* non-crystalline Si3N4 with 4.3 surface NH2 and 4.3 surface NH per square nanometer, reaction N-H* + MoO2Cl2 → N-MoO2Cl* + HCl at a full inhibitor layer of octylphosphonic acid (bound by OctPO3H2 + NH2* → PC8H18O3* + NH3; 4.3 per nm²), less one molecule per cell,, 1.16 nm² periodic slab model: r²SCAN+rVV10 (remark: an unconfirmed saddle; one patch of a glass that a learned potential made; the reference layer relaxed to a lower form; the slab has a lower form) reacting Mo-N distance at the transition state 2.03 Å, reacting N-H distance at the transition state 2.37 Å, reacting Mo-Cl distance at the transition state 3.90 Å, reacting H-Cl distance at the transition state 1.29 Å